DFT results

optB88-vdW run on Bi3SbP4S4 (P1, triclinic) (remark: doubtful: the reference from which the result counts may be unsound) finished: energy of mixing from SbPS and BiPS in the P1 structure = -6.978 meV/atom